First-principles data

Y$_3$As$_2$Bi (space group P-3m1), -0.8% (0001) biaxial strain; r²SCAN; lowest optical phonon frequency at Γ (imaginary shown as negative) 83.35 1/cm
ScTiAu$_2$ (space group P4/mmm); PBEsol; mean density of states in a window of roughly ±0.2 eV centred on E$_F$ 1.086 states/eV per atom; Fermi velocity averaged over the Fermi surface 3.145 10⁵ m/s; electron spin polarization in an energy window around E$_F$ 11.04 %; Hill-averaged shear modulus G$_H$ 34.96 GPa; isotropic Young's modulus in the Voigt–Reuss–Hill (VRH) scheme 96.42 GPa; stiffness matrix element C11 152.9 GPa
ordered Cd$_{0.6}$Zn$_{0.4}$Se$_{0.8}$Te$_{0.2}$ (space group Cm); HSEsol; theoretical band gap 1.40 eV
MgCdZn3S5 (space group R3m), +2% biaxial strain in the (0001) plane, other dimensions held; r2SCAN+D4; total energy per atom referenced to zero strain 8.217 meV per atom; mean biaxial stress (tension positive) 3.002 GPa
ordered RuGa$_{0.5}$Al$_{0.5}$ (space group Fm-3m); r²SCAN; mass per unit volume 9.272 g/cc; mean distance to the closest neighbouring atom 2.590 Å; length of lattice vector a 5.982 Å; ⟨d⟩ from the Ru site to its 8 NNs 2.590 Å
ordered Ba$_{0.5}$Ca$_{0.5}$As (space group P-6m2); PBEsol; stiffness matrix element C44 28.73 GPa; polycrystalline Poisson's ratio ν (Hill average) 0.265; polycrystalline longitudinal sound velocity 4.103 km s⁻¹; transverse acoustic velocity v$_T$ in polycrystalline form 2.321 km s⁻¹; Debye temperature from elastic wave velocities 246.1 K
TiS (space group P-62m); HSE06 (remark: without LO-TO splitting); highest phonon wavenumber at q = 0 (without LO–TO splitting) 456 1/cm
Ru$_4$AlGe$_3$ (space group Im-3m); PET-OMAD-S (machine-learned potential); compression modulus 215 GPa
Cs2PtCl2Br2 (space group Pmm2), (001) in-plane biaxial strain of -1%; r²SCAN; volume per atom 39.3 Å3/atom
Sn2Bi2Te2S3 (space group Cm); r²SCAN; mass per unit volume 5.935 g/cc; mean distance to the closest neighbouring atom 2.753 Å; length of lattice vector a 13.75 Å; b-axis lattice constant 5.922 Å; c-axis lattice parameter 9.671 Å; conventional unit-cell parameter β 134.3 deg
chalcopyrite BeSiAs2 (space group I-42d); PET-OMAD-S (machine-learned potential); volume per atom 18.8 Å3/atom
ordered PbSnSeS$_{0.5}$Te$_{0.5}$ (space group Cm), +1% (001) biaxial strain; HSE06 (remark: doubtful: the cells may differ in a second way, such as a distortion that only some of them made, so their differences needn't come from the stated change); mean distance to the closest neighbouring atom 2.909 Å